## HfNiGe [Pnma, no. 62], (1 0 0) slab, 9.7 Å thick film
r2SCAN+rVV10 results
work function: 4.68 eV

## YTaAl [P4/nmm, no. 129], (1 0 0) slab, 10.1 Å thick film
r2SCAN+SOC results
work function: 3.54 eV

## Ti5In2Bi [I4/mmm, no. 139], (1 0 0) slab, 10.4 Å thick film
r2SCAN results
work function: 4.06 eV

## Ni6In2SnSb [P-6m2, no. 187], (11-20) slab, 8.3 Å thick film
MS1 results
work function: 4.57 eV